First-principles data

With r²SCAN, we obtain for SnPa2O6 [C2/c] a theoretical density of 8.32 g/cm^3, a formation energy ΔEcp relative to the most competing phases of 52 meV/atom and a cohesive energy (E_coh) of 6.93 eV atom⁻¹. Calculations on the (010) surface of Pd4Hg5Sb [Cmmm] with r²SCAN yield an E_vac − EF of 4.17 eV. With r²SCAN, we obtain for Y2Pd5Si2 [P4/mmm] a B0 of 140 GPa. Calculations on ThPd2La4Te8 [I-4] with r2SCAN+rVV10 yield a magnetization M of 0.00 Bohr magnetons per atom. With HSE06, we obtain for CsAgI2 [Cmcm] a calculated band-gap energy of 3.24 eV. Calculations on WOsSi [F-43m] with r²SCAN yield a theoretical density of 13.42 g/cm^3, a formation energy ΔEcp relative to the most competing phases of 72 meV/atom, a cohesive energy (E_coh) of 7.10 eV atom⁻¹ and a N(EF) of 0.07 per eV per atom. With HSE06, we obtain for AlGeP [P3m1] a calculated min. direct gap of 1.78 eV. With r²SCAN, we obtain for D03 WTa3 [Fm-3m] a heat of formation of -0.04 eV atom⁻¹.